DD-PBE0 on HSE06 geometries run on wurtzite GaN (space group P63mc), Cd on Ga's site next to Cd on Ga's site, charge +1, spin 3/2, about C1 symmetry, nucleus: N with 2 Ga at 1.90 to 1.91 Å and 2 Cd at 2.14 to 2.17 Å, with the most spin finished: isotropic ¹⁴N hyperfine coupling a = 5.15 MHz, axial ¹⁴N hyperfine coupling b (A∥ = a + 2b) = 7.27 MHz, quadrupole coupling eQVzz/h of ¹⁴N = 3.01 MHz, net spin on the atom (in its Voronoi cell) = 0.540 electrons
HSE06 run on wurtzite AlN (space group P6₃mc, #186), Zn(Al)-Hf(Al) pair, charge -1, spin 1/2, about Cs symmetry, nucleus: N with 3 Al at 1.87 to 1.89 Å and 1 Hf at 2.13 Å, 2.13 Å from the atom with the most spin (remark: rough, as it's sensitive to the k-mesh) finished: isotropic ¹⁴N hyperfine coupling a = 5.81 MHz, axial ¹⁴N hyperfine coupling b (A∥ = a + 2b) = 1.30 MHz
HSE06 run on h-BN (space group P6₃/mmc, #194), V(N)-Mg(B) pair, at the measured lattice, charge +1, spin 1/2, about Cs symmetry, nucleus: N with 2 B at 1.42 Å and 1 Mg at 1.98 Å, with the most spin, mean of 2 alike finished: isotropic ¹⁴N hyperfine coupling a = 44.5 MHz, axial ¹⁴N hyperfine coupling b (A∥ = a + 2b) = 21.2 MHz, quadrupole coupling eQVzz/h of ¹⁴N = 2.16 MHz, field-gradient asymmetry η = 0.46, net spin on the atom (in its Voronoi cell) = 0.406 electrons, net s spin on the atom (in its PAW sphere) = 0.021 electrons
r2SCAN on HSE06 geometries run on β-Si3N4 (space group P63/m), interstitial Ir, charge -2, spin 1/2, about C3h symmetry, nucleus: N with 3 Si at 1.73 to 1.79 Å, 2.57 Å from the atom with the most spin, mean of 3 alike (remark: this charge is never the stable one; in a test radical the isotropic part was over 25% off the all-electron value) finished: isotropic ¹⁴N hyperfine coupling a = 12.8 MHz, axial ¹⁴N hyperfine coupling b (A∥ = a + 2b) = 3.85 MHz